Computed values

KRbY<sub>2</sub>Cd<sub>2</sub>As<sub>4</sub> (Cm, no. 8) was studied in DFT (PBE) (remark: doubtful: it includes the strain energy of another functional's geometry), where its RbYCdAs<sub>2</sub>–KYCdAs<sub>2</sub> mixing energy (Cmc21 endmembers as reference) equals 0.675 meV/atom.